crystal  space group  theory  result
monoclinic Rb₃LiCe₂S₆  C2/m  r2SCAN+rVV10 shifted to the HSE06 gap  refractive index at long wavelengths 2.25; electronic permittivity 5.07; refractive index at 589 nm 2.50; birefringence at long wavelengths 0.176; birefringence at 589 nm 0.314; onset of direct absorption at 1 per μm 2.61 eV
CaAgMgF6  P42nm  r2SCAN shifted to the HSE06 gap  refractive index at 589 nm (across c) 1.62; refractive index at 589 nm (along c) 1.55
ScCmO4  P4/mmm  r2SCAN  plasma frequency 2.75 eV; rms Fermi velocity 3.31 ×10⁵ m/s; resistivity times mean free path 22.9 ×10⁻¹⁶ Ω m²; lowest plasma frequency 2.62 eV; highest plasma frequency 3.01 eV; resistivity times mean free path along best axis 19.2 ×10⁻¹⁶ Ω m²
Rh<sub>3</sub>La<sub>2</sub>  Fdd2  r2SCAN  volume 21.4 Å³ per atom
AlZn<sub>7</sub>  P-6m2  r2SCAN  formation energy 0.03 eV per atom
C<sub>17</sub>H<sub>12</sub>Cl<sub>4</sub>N<sub>2</sub>O<sub>4</sub>  P-1  r2SCAN+rVV10  nearest neighbours (H–O) 1.02 Å; nearest neighbours (H–N) 1.04 Å; nearest neighbours (C–H) 1.08 Å; nearest neighbours (C–O) 1.22 Å; nearest neighbours (C–C) 1.39 Å; nearest neighbours (C–Cl) 1.73 Å
In<sub>5</sub>Co<sub>2</sub>Mg  P4<sub>2</sub>/m  r2SCAN  shear modulus 49.2 GPa; Young's modulus 123 GPa; Poisson ratio 0.25; density 7.39 g/cm³; hydrostatic bulk modulus 81.2 GPa; universal anisotropy index 0.49
BaSe<sub>2</sub>O<sub>5</sub>  P2<sub>1</sub>/c  r2SCAN  gap slope with pressure -33.1 meV/GPa; calculated gap slope with log volume 1.26 eV; calculated least direct gap slope with log volume 1.29 eV; hydrostatic bulk modulus 38.0 GPa
K<sub>3</sub>IrC<sub>6</sub>N<sub>6</sub>  Pbcn  HSE06  calculated band gap 6.97 eV
Pd<sub>3</sub>Ge  I4/mcm  r2SCAN  colour CIELAB (L*) 83; colour CIELAB (a*) -2; colour CIELAB (b*) 5; colour CIELAB (C*) 5
mertieite (Pd<sub>8</sub>Sb<sub>3</sub>)  -  r2SCAN  nearest neighbours (Pd–Sb) 2.61 Å
Ca2Ag3Cl8  C2/m  HSE06  calculated band gap 0.65 eV
PaMn<sub>3</sub>Na<sub>4</sub>Se<sub>8</sub>  R-3m  r2SCAN  calculated whole band gap of the insulating spin 1.92 eV
GaIrMg<sub>2</sub>Ba  P4/mmm  r2SCAN  bulk modulus 62 GPa
Pt<sub>4</sub>Pd<sub>8</sub>La  I4/mmm  r2SCAN  volume 16.8 Å³ per atom
NbBaS<sub>3</sub>  P6<sub>3</sub>/mmc  r2SCAN  mean Bader basin volume (Ba) 26.7 Å³; mean Bader basin volume (Nb) 12.0 Å³; mean Bader basin volume (S) 26.7 Å³
ZnPd<sub>2</sub>Ti<sub>3</sub>  P4mm  r2SCAN  absorption of a small sphere in water (400 to 700 nm) 16 μm²/μm³; absorption of a small sphere in water (700 to 1350 nm) 5.2 μm²/μm³
La7YCo3  P3m1  r2SCAN  density 5.88 g/cm³
RhNi<sub>4</sub>Co<sub>4</sub>  I4/mmm  r2SCAN  formation energy 0.01 eV per atom
Sn<sub>5</sub>PtSe<sub>4</sub>  I4/mmm  r2SCAN+rVV10  shear modulus 24.9 GPa; Young's modulus 65.8 GPa; Poisson ratio 0.32; density 7.39 g/cm³; hydrostatic bulk modulus 61.8 GPa; universal anisotropy index 2.5
NASICON-type TlTi<sub>2</sub>P<sub>3</sub>O<sub>12</sub>  -  r2SCAN  gap slope with pressure 50.0 meV/GPa; calculated gap slope with log volume -6.26 eV; calculated least direct gap slope with log volume -6.49 eV; hydrostatic bulk modulus 125 GPa
AlPd<sub>2</sub>La<sub>5</sub>  I4/mcm  r2SCAN  colour CIELAB (L*) 83; colour CIELAB (a*) -2; colour CIELAB (b*) 8; colour CIELAB (C*) 8
BaGeSi  P213  HSE06  calculated least direct gap 0.45 eV; calculated band gap with spin-orbit coupling 0.42 eV; calculated least direct gap with spin-orbit coupling 0.44 eV
Nb<sub>2</sub>Cs<sub>3</sub>S<sub>11</sub>  P2<sub>1</sub>/c  r2SCAN+rVV10  bulk modulus 18 GPa
Ag<sub>2</sub>PO<sub>3</sub>F  C2/c  r2SCAN  electron density of states mass 0.48 m_e; effective density of conduction states at 300 K 8.4e+18 per cm³; distance to the next conduction band 0.51 eV; hole mass 8.0 m_e; hole density of states mass 13 m_e; effective density of valence states at 300 K 1.1e+21 per cm³
PdAsS  Pmn2<sub>1</sub>  r2SCAN  unscreened plasma energy of free electrons 4.01 eV; least unscreened plasma energy over polarisations 3.67 eV; lowest plasmon 19.44 eV; sunlight absorbed by an opaque piece 51 %; daylight through a 10 nm film 28 %; width of hyperbolic range 0.00 eV
AuNaF<sub>5</sub>  P-1  r2SCAN  mean Bader charge (Na) 0.92 e; mean Bader charge (Au) 1.88 e; mean Bader charge (F) -0.56 e
La3RhGa3Si2  P-62m  r2SCAN  mean interband ε2 from 800 to 2500 nm 22
FeWTa<sub>6</sub>  I4/mmm  r2SCAN  shear modulus 79.5 GPa; Young's modulus 212 GPa; Poisson ratio 0.33; density 16.3 g/cm³; hydrostatic bulk modulus 210 GPa; universal anisotropy index 0.08
ThCr2Si2-type PrCo2Si2  I4/mmm  r2SCAN  field gradient Vzz (Co) -3.16 ×10²¹ V/m²; field gradient's asymmetry (Co) 0.65; quadrupole coupling size (Co) 32.1 MHz; highest NQR line (Co) 6.57 MHz; field gradient Vzz (Si) 3.31 ×10²¹ V/m²; field gradient's asymmetry (Si) 0.09
PdLa<sub>2</sub>CaO<sub>6</sub>  P2<sub>1</sub>/c  r2SCAN  elastic constant (C11) 223 GPa; elastic constant (C12) 137 GPa; elastic constant (C13) 94.0 GPa; elastic constant (C22) 209 GPa; elastic constant (C23) 90.9 GPa; elastic constant (C33) 245 GPa
C<sub>11</sub>H<sub>6</sub>AgNO<sub>4</sub>  P-1  r2SCAN+rVV10  mean Bader charge (Ag) 0.67 e; mean Bader charge (C) 0.41 e; mean Bader charge (O) -1.24 e; mean Bader charge (N) -1.29 e; mean Bader charge (H) 0.19 e